DFT results

At the PET-OMat-S (machine-learned potential) level, Al₄PAs₃ (Pmm2) shows a shear modulus (Hill average) of 41.09 GPa, a Young's modulus (Hill average) of 103.3 GPa, a Poisson's ratio (Hill average) of 0.257, a Vickers hardness (empirical estimate) of 6.205 GPa, a longitudinal speed of sound in a polycrystal of 6.164 km/s and a transverse speed of sound in a polycrystal of 3.526 km/s.